DFT results

When GdNHBr [P63mc] is calculated with r²SCAN+rVV10, the mean onsite force constant of the gadolinium atoms is 189 N/m, the mean onsite force constant of the nitrogen atoms is 342 N/m, the mean onsite force constant of the hydrogen atoms is 229 N/m and the mean onsite force constant of the bromine atoms is 61 N/m.

We ran r²SCAN on trigonal C2 Na2 Pd1 [P-3m1] and found that its mean onsite force constant of the sodium atoms is 37 N/m, its mean onsite force constant of the palladium atoms is 179 N/m and its mean onsite force constant of the carbon atoms is 504 N/m.